Calculated properties

* Mo in Im-3m, free-standing 2.9 nm thick (110) film, 13 atomic layers, with 7.1 N atoms/nm² adsorbed in an ordered layer on the top face, 300 K, current along [1-1-1]: PBEsol on rescaled r2SCAN geometries (remark: not checked against measurements) width-normalised ballistic conductance for a chemical potential shift of -0.2 eV 38.0 G₀/nm, width-normalised ballistic conductance for a chemical potential shift of -0.1 eV 39.2 G₀/nm, width-normalised ballistic conductance for a chemical potential shift of +0.1 eV 38.6 G₀/nm, width-normalised ballistic conductance for a chemical potential shift of +0.2 eV 42.9 G₀/nm
* amorphous In-Ga-Zn oxide (In:Ga:Zn = 1:3:2), O atom (neighbours Zn at 1.96 Å (which has 5 O), Zn at 2.05 Å (5 O), Zn at 2.05 Å (5 O), In at 2.11 Å (6 O)), defect-free, quenched sample 3, 1 eV broadening, energy scale calibrated to ZnO's measured peak: r2SCAN with half a core hole (remark: not checked against measurements; a learned potential made the glass) oxygen K-edge photoabsorption cross section at peak 1 of 3 1.18 Mb, σ_abs at O K-edge peak 2 of 3 0.66 Mb, σ_peak (O K-edge XAS, peak 3 of 3) 0.94 Mb